{"formula": "Mn2CoGe", "sg": "F-43m, #216", "case": "-3% (001) biaxial strain", "xc": "HISS", "remark": "doubtful: the run may have ended in a false, metastable or unconverged electronic or spin state", "cell volume per atom [A^3/atom]": 14.7}
{"formula": "Fr2LuAgBr6", "sg": "Fm-3m", "case": "+0.75% uniaxial strain along [110]", "xc": "PBEsol", "cell volume per atom [A^3/atom]": 33.8}
{"formula": "ZnIn2S2Se2", "sg": "P1, #1", "case": "2 GPa", "xc": "r2SCAN+SOC", "cell volume per atom [A^3/atom]": 24.6}
{"formula": "W2B", "sg": "I4/mcm", "case": "-0.75% biaxial strain in the (110) plane", "xc": "OFR2", "density of states within about 0.2 eV of the Fermi energy [states/eV per atom]": 0.560, "strain energy E_s [meV atom⁻¹]": 2.830, "average in-plane normal stress (+ tensile, − compressive) [GPa]": -4.870}
{"formula": "BaSrAlTaO6", "sg": "F-43m, #216", "xc": "r2SCAN", "remark": "doubtful: the cell and its end members may not have kept one structure", "E_mix (ref. Sr2AlTaO6 and Ba2AlTaO6, both Fm-3m) [meV atom⁻¹]": 8.272}
{"formula": "Pb2TaO4", "sg": "I4/mmm, #139", "case": "2 GPa", "xc": "HSE06", "density of states within about 0.2 eV of the Fermi energy [states/eV per atom]": 0.358}
{"formula": "Y2RhAgAl4", "sg": "Amm2", "xc": "PET-OMAD-S (machine-learned potential)", "shear modulus (VRH average) [GPa]": 44.71, "Young's modulus (Voigt–Reuss–Hill average) [GPa]": 114.8, "ν (Hill average)": 0.284, "longitudinal sound velocity v_l (polycrystalline) [km/s]": 5.184, "v_t (polycrystal) [km/s]": 2.848, "Debye temperature from elastic constants [K]": 356.1}
{"formula": "B4 magnesium selenide", "case": "(0001) biaxial strain, ε_∥ = +2%, ε_⊥ = 0", "xc": "PBEsol", "strain energy E_s [meV atom⁻¹]": 6.870, "average in-plane normal stress (+ tensile, − compressive) [GPa]": 2.023}
{"formula": "Ag3NbS2TeSe", "sg": "Cm, #8", "xc": "r2SCAN", "total (electronic + ionic) dielectric constant": 5.8}
{"formula": "Ti2Pt2Ag2InAl", "sg": "P-4m2", "xc": "LDA", "density of states within about 0.2 eV of the Fermi energy [states/eV per atom]": 0.498}
{"formula": "LaScSe3", "sg": "Pnma, #62", "xc": "PBEsol", "remark": "without LO-TO splitting", "highest Γ-point phonon frequency [1/cm]": 271}
{"formula": "LaOBr (lanthanum oxybromide)", "sg": "P4/nmm, #129", "case": "1.5 GPa", "xc": "PBEsol", "lowest q = 0 optical phonon frequency ν_opt (minus sign if imaginary) [1/cm]": 98.25}
{"formula": "Al3B4N7", "sg": "R3m, #160", "xc": "r2SCAN", "calculated direct band gap [eV]": 4.664}
{"formula": "ZrGe", "sg": "Fm-3m", "xc": "HSE06", "remark": "doubtful: it includes the strain energy of another functional's geometry", "formation energy [eV per atom]": -0.85}
{"formula": "Cs3KAg2As2", "sg": "Pm", "xc": "HSE06", "B_0 [GPa]": 17}
{"formula": "Sr2Nb2O7", "sg": "C2/m", "xc": "r2SCAN", "remark": "doubtful", "m_e* [mₑ]": 2.24}
{"formula": "Sc2Al2AsS3", "sg": "Imm2, #44", "xc": "SCAN+rVV10", "cell volume per atom [A^3/atom]": 18.2}
{"formula": "BaRh2Cd", "sg": "R-3m, #166", "xc": "LDA", "formation energy [eV per atom]": -0.13}
{"formula": "RbKPdBr2Cl2", "sg": "P2/m, #10", "xc": "MS2", "calculated energy gap [eV]": 1.84}
{"formula": "α-oxygen (O)", "case": "3 GPa", "xc": "Hartree-Fock", "maximum site-projected spin moment [Bohr magnetons]": 0.731}
{"formula": "Sr2BiTaO6", "sg": "C2/m, #12", "xc": "r2SCAN", "average distance between Sr and its 5 nearest neighbours [Å]": 2.563}
{"formula": "WV2B6", "sg": "P6/mmm, #191", "xc": "LDA", "density of states within about 0.2 eV of the Fermi energy [states/eV per atom]": 0.446}
{"formula": "Rb2MgZnSTe2", "sg": "Cm, #8", "case": "with the lattice vectors of K2MgZnSTe2", "xc": "PBEsol", "total (electronic + ionic) dielectric constant": 9.0}
{"formula": "Ta2Ti2CN", "sg": "P3m1, #156", "xc": "HSE06", "cell volume per atom [A^3/atom]": 13.0}